First-principles data

Q: What does PBE+D3(BJ) give for SeS5 in C2?
A: The mass density is 2.774 g/cm^3, the average distance from each atom to its closest neighbor is 2.105 Å, the a-axis length is 11.79 Å, the b lattice parameter is 4.178 Å, the c lattice constant is 7.576 Å and the cell angle beta (conventional cell) is 129.9 deg.

Q: What does DFT (LDA) give for a two-dimensional crystal of Bi2Te2S in R3m (1-layer) (remark: doubtful)?
A: The ionization energy is 5.42 eV.

Task: estimate the DFT-PBEsol result for a neutral Ga interstitial (Ga_i) in gallium aluminum oxide GaAl3O6 in Pm (30-atom supercell).
Answer: largest displacement of a host atom 1.486 Å

Task: estimate the DFT-PBE result for the (100) surface of GeSiO4 in Cmmm (9.2 Å film).
Answer: electron affinity χ 5.40 eV

Task: estimate the DFT-PBE result for the (001) orthorhombic barium iodide surface (film thickness 16.3 Å).
Answer: average distance from each atom to its closest neighbor 3.490 Å, height difference between the highest and lowest nuclei in the film 15.12 Å and shortest interatomic distance 3.416 Å

Q: What does DFT-PBEsol give for the (110) B1 lutetium monosulfide surface (film thickness 9.4 Å)?
A: The electronic density of states near the Fermi level (within about 0.2 eV) is 0.691 states/eV per atom.

Task: estimate the DFT (LDA) result for a two-dimensional crystal of W3SeS5 (remark: doubtful).
Answer: ionization energy 5.69 eV

Task: estimate the SCAN result for the (11-20) facet of Mo-Ir compound MoIr in P-6m2 (film thickness 8.3 Å).
Answer: E_vac − EF 4.55 eV

Q: What does DFT-PBEsol give for the (010) surface of Ta2AsP in Imm2 (8.5 Å film)?
A: The electronic density of states near the Fermi level (within about 0.2 eV) is 0.654 states/eV per atom.

Q: What does DFT (LDA) give for a Ta-on-Sn substitution (Ta_Sn) in barium tin titanium oxide Ba2SnTiO6 in Fm-3m (on 1 of 4 sublattice sites) (remark: doubtful)?
A: The net spin magnetic moment per cell is 0.332 Bohr magnetons and the maximum site-projected spin moment is 0.081 Bohr magnetons.

Task: estimate the MACE-MPA-0 (machine-learned potential) result for the (010) facet of Pt-Ni compound PtNi2 in P21/m (film thickness 4.0 Å).
Answer: surface energy γ 2.05 J m-2

Q: What does DFT (r2SCAN) give for a two-dimensional crystal of MoSeTe?
A: The hole conductivity effective mass (directional harmonic mean) is 0.742 m₀.

Q: What does DFT-PBE give for L12 AgPt3?
A: The formation enthalpy is 0.03 eV atom⁻¹.

Task: estimate the DFT-PBEsol result for the (010) surface of Fe3CoPdNi in Amm2 (3.7 Å film).
Answer: electronic density of states near the Fermi level (within about 0.2 eV) 1.109 states/eV per atom, spin polarization near the Fermi level -72.07 % and maximum site-projected spin moment 2.996 Bohr magnetons

Task: estimate the DFT (LDA) result for the (100) facet of yttrium scandium indium nitride YSc2InN4 in I4/mmm (film thickness 7.0 Å).
Answer: calculated direct gap Eg,dir 1.006 eV

Q: What does DFT (LDA) give for silicon carbide in Imm2?
A: The mass density is 2.997 g/cm^3, the average distance from each atom to its closest neighbor is 1.732 Å, the a-axis length is 3.053 Å, the b lattice parameter is 5.622 Å, the c lattice constant is 5.178 Å and the average nearest-neighbor distance around Si (CN = 4) is 2.007 Å.
Experiment gives SiC (moissanite (hexagonal), P63mc) a density of 3.2 g/cm³.